Calculated properties

| crystal | method | internuclear separation of the reacting Ru–F bond in the first reactant [Å] | Mayer bond order of the first reactant's reacting ruthenium–fluorine bond | Hirshfeld stockholder charge of the first reactant's ruthenium atom [e] | Si–H bond length (reacting bond, second reactant) [Å] | Mayer bond index for the Si-H bond that reacts in the second reactant | Hirshfeld partial charge on the Si atom of the second reactant [e] |
|---|---|---|---|---|---|---|---|
| the gas-phase ligand exchange RuHF4 + SiH4 → RuH2F3 + SiH3F | ωB97X-D3(BJ) | 1.83 | 0.88 | 0.88 | 1.48 | 0.96 | 0.29 |